Simulation summary

GaSiAs (space group P212121)
functional: r2SCANh
computed energy band gap: 0.88 eV